At the ωB97X-D3(BJ) level, an intermediate in the gas-phase protonolysis reaction Ta(OH)3I2 + H2O → Ta(OH)4I + HI (multiplicity = 1, with the newly formed Ta-O bond, the pre-existing H-O bond and no other reacting bond) shows a Ta-I distance (bond that the reaction breaks) of 3.91 Å, a Ta-I Mayer bond order (bond that the reaction breaks) of 0.13, a H-O distance (bond that the reaction breaks) of 1.02 Å, a H-O Mayer bond order (bond that the reaction breaks) of 0.78, a Ta-O distance (bond that the reaction forms) of 2.19 Å and a Ta-O Mayer bond order (bond that the reaction forms) of 0.50.